{"compound": "α-cristobalite SiO2(101) with a single-silanol surface concentration of 4.9 × 10¹⁴ cm⁻²", "system": "reaction O-GaMe2* + AcOH → O-GaMe(OAc)* + CH4 (co-reactant's ligand exchange; following O-H* + GaMe3 → O-GaMe2* + CH4; the grafted Ga is bonded to one O and one OH of the surface), 1.63 nm² cell", "method": "RPBE//r²SCAN+rVV10", "remark": "not checked against measurements", "reaction energy with reactants and products at infinite separation [eV]": -1.13, "reaction energy at the best site found, after byproduct desorption and relative to the separated reactants [eV]": -1.27, "energy change on going from infinitely separated reactants to surface-bound products, before any desorb [eV]": -0.65}
{"compound": "gaseous WCl5(OSiMe3)", "system": "name: pentachloro(trimethylsiloxo)tungsten", "method": "r²SCAN-D4//ωB97X-D3(BJ)", "remark": "not checked against measurements; the ion is at best metastable", "adiabatic ionization energy [eV]": 9.32}